Simulation summary

Calculations on CuAgAl2Se2Te2 (#1) with PET-OMAD-S (machine-learned potential) yield a bulk modulus of 57 GPa.
With GGA-PBEsol, we obtain for the Sc-Co-Ir-Sn compound Sc3CoIrSn (#139) a bulk modulus of 103 GPa.